According to DFT-r2SCAN, the Cu-Co compound Cu<sub>5</sub>Co<sub>7</sub> (P3m1, No. 156) (fixed Ru<sub>5</sub>Co<sub>7</sub> cell) has a computed band-gap energy of 0.00 eV.
At the DFT-PBEsol level, the Ir-Co-Ni compound IrCo<sub>5</sub>Ni (Cmmm, No. 65) (+3% biaxial (100) strain at constant perpendicular cell length) shows a computed band-gap energy of 0.00 eV.